Sc6In3P2N (#12) by LDA (remark: doubtful: it includes the strain energy of another functional's geometry) -> mixing enthalpy with respect to R-3m Sc2InN and R-3m Sc2InP 41.68 meV/atom